Computed values

[DFT (r2SCAN)] InGaZnO4 (amorphous, low density, 4.75 g/cm³), Zn atom (bonded to 4 O; 3.86 Å from the defect) at an O vacancy (charge 0; the missing O was bonded to 1 In and 1 Ga; nearest metals In at 1.6 Å, Ga at 1.6 Å, In at 3.2 Å, Zn at 3.6 Å and Ga at 3.8 Å) (remark: such values missed their lab check; a learned potential made the glass): quadrupole coupling C_Q of ⁶⁷Zn = 22.5 MHz, field-gradient asymmetry η = 0.09